## KGdCuWO6 [P21/m]
HSE06 results
largest atom-resolved magnetic moment: 6.85 Bohr magnetons
magnetic polarization J: 0.00 T
energy gain of the FM state over the most stable alternative spin configuration: -3 meV per magnetic atom